Computed values

## clean, distorted cubic TaN(100) surface, surface Ta atom (bonded to 3 N, and to O of the adsorbate; 0.1 Å above the adsorbate-free surface's top heavy atom) beside adsorbed atomic O, at a coverage of 0.65/nm²
r2SCAN ΔSCF on r2SCAN+rVV10 geometries results
remark: its lab check passed, but had no case like this; the thin slab distorts; the surface is metastable, as it has a lower form; a lower magnetic state wasn't used; the slab is probably too thin, so it may be 0.4 eV off; a bond of the surface opens
ΔEB(Ta 4f7/2) relative to the substrate line: 0.24 eV
initial-state Ta 4f7/2 chemical shift referenced to the substrate signal: -0.14 eV
final-state component of the Ta 4f7/2 CLS (referenced to the substrate line): 0.38 eV